Calculated properties

| crystal | space group | functional | result |
|---|---|---|---|
| ordered Mg₁.₅Zn₀.₅Ag₃ | P2₁/m | DFT-r2SCAN | average QTAIM atomic volume of Mg 6.2 Å^3; average QTAIM atomic volume of Ag 23.4 Å^3; average QTAIM atomic volume of Zn 14.4 Å^3 |
| Ta2Nb5 | R-3m | DFT-r2SCAN | E_form 0.00 eV per atom |